First-principles data

Formula, Space group, Case, Functional, Remark, Result
monoclinic hafnium(IV) oxide, -, "N in an interstitial position (Nᵢ), total magnetic moment 1 μB for q = -2 and 0 μB for q = -3", DD-r²SCAN, one charge is never the lowest (negative U); the same atoms are lower as another defect; such values missed their lab check, "classical (Franck-Condon) emission energy for radiative electron capture at charge -2 1.10 eV; E_opt (vertical), electron photoionization to the conduction band from charge -3 4.87 eV"
diamond cubic Si, Fd-3m, "Nb on Si's site, net spin 1 μB at charge 0 and 2 μB at charge -1", DD-r²SCAN, such values missed their lab check, "classical (Franck-Condon) emission energy for radiative electron capture at charge 0 0.53 eV; E_opt (vertical), electron photoionization to the conduction band from charge -1 0.60 eV; vertical photoluminescence energy for hole capture at charge -1 0.55 eV; vertical valence-band-to-defect transition energy, initial charge 0 0.61 eV"
4H-carborundum, -, "Rh on the Si site (Rh(Si)), at the h site of Si, total magnetic moment 1 μ_B for q = 0 and 2 μ_B for q = -1", HISS, such values missed their lab check, "classical (Franck-Condon) emission energy for radiative electron capture at charge 0 0.96 eV; E_opt (vertical), electron photoionization to the conduction band from charge -1 1.67 eV; vertical photoluminescence energy for hole capture at charge -1 2.01 eV; vertical valence-band-to-defect transition energy, initial charge 0 2.73 eV"
wurtzite gallium mononitride, P6₃mc, "Mn–vacancy complex (Mn(Ga)–Va(Ga)), total magnetic moment 1 μB for q = +2 and 2 μB for q = +1", DFT-r2SCAN, the spin is unsure; may be a broken-symmetry spin state; such energies were too low in their lab check, "classical (Franck-Condon) emission energy for radiative electron capture at charge +2 1.92 eV; vertical valence-band-to-defect transition energy, initial charge +2 0.44 eV"
quartz (silicon(IV) oxide), P3₂21, "P on the O site (P(O)), μ_tot(q = +4) = 1 μB, μ_tot(q = +3) = 0 μB, q = +4 in a metastable atomic configuration", DD-r²SCAN, it has rearranged away from the named sites; one charge is never the lowest (negative U); an unsure charge correction; such values missed their lab check, "classical (Franck-Condon) emission energy for radiative electron capture at charge +4 5.39 eV; vertical valence-band-to-defect transition energy, initial charge +4 5.19 eV"
monoclinic zirconium(IV) oxide, P2₁/c, "Ca on the Zr site (Ca(Zr)), total magnetic moment 1 μB for q = -1 and 0 μB for q = -2", DFT-HSE06, one charge is never the lowest (negative U); such energies were too low in their lab check, classical (Franck-Condon) emission energy for radiative electron capture at charge -1 3.07 eV
monoclinic gallium sesquioxide, -, "Cu on the Ga site (Cu(Ga)), gallium site having 6 oxygen neighbours, mean distance 2.00 Å, excess of spin-up over spin-down worth 2 μB at charge 0 and 1 μB at charge -1", DD-r²SCAN, such values missed their lab check, "classical (Franck-Condon) emission energy for radiative electron capture at charge 0 1.78 eV; E_opt (vertical), electron photoionization to the conduction band from charge -1 3.92 eV"
β-trisilicon tetranitride, -, "As on the N site (As(N)), nitrogen site having 3 silicon neighbours, mean distance 1.74 Å, excess of spin-up over spin-down worth 1 μB at charge +1 and 0 μB at charge 0, charge +1 relaxed to a metastable form", DFT-HSE06, one charge is never the lowest (negative U); such energies were too low in their lab check, "classical (Franck-Condon) emission energy for radiative electron capture at charge +1 3.45 eV; vertical valence-band-to-defect transition energy, initial charge +1 2.32 eV"